Simulation summary

According to r²SCAN, hexagonal Zn6NbZr2 (space group P6/mmm) has a permittivity at 633 nm (ε1) of 2.4 and a permittivity at 633 nm (ε2) of 20.
At the r²SCAN level, tetragonal Pd2Gd2O5 (space group P42/m) shows a volume of 12.8 Å³/atom.
According to r²SCAN, tetragonal TiZr4SiSb2 (space group I4/mcm) has a permittivity at 633 nm (ε1) of 0.31 and a permittivity at 633 nm (ε2) of 15.
At the r2SCAN+rVV10 level, triclinic PtC10N2H8Br2Cl2 (space group P-1) shows an electrons per atom (filled shells, C 2p) of 2.6, a band centre from the valence band top (filled shells, C 2p) of -5.73 eV, an electrons per atom (filled shells, Br 4p) of 5.0, a band centre from the valence band top (filled shells, Br 4p) of -3.15 eV, an electrons per atom (filled shells, Cl 3p) of 5.5 and a band centre from the valence band top (filled shells, Cl 3p) of -2.46 eV.
At the r²SCAN level, monoclinic Zn2Pd8Hf (space group C2/m) shows a unscreened plasma energy of free electrons of 3.41 eV, a least unscreened plasma energy over polarisations of 2.90 eV, a plasmonic quality −ε1/ε2 at 633 nm of 0.17, a sunlight absorbed by an opaque piece of 38 %, a daylight through a 10 nm film of 21 % and a width of hyperbolic range of 0.00 eV.
At the r²SCAN level, tetragonal ZnMn2CrN (space group P4/mmm) shows a field gradient Vzz (Cr) of -8.55 ×10²¹ V/m², a field gradient's asymmetry (Cr) of 0.00, a quadrupole coupling size (Cr) of 31.0 MHz, a highest NQR line (Cr) of 15.5 MHz, a field gradient Vzz (Mn) of -6.21 ×10²¹ V/m² and a field gradient's asymmetry (Mn) of 0.28.
According to r²SCAN, Ba2SrGe6 (space group Immm) has a resistivity times mean free path along worst axis of 271 ×10⁻¹⁶ Ω m².
At the r²SCAN level, tetragonal AuIr2Hf2 (space group P4/mbm) shows a permittivity at 633 nm (ε1) of 1.5 and a permittivity at 633 nm (ε2) of 19.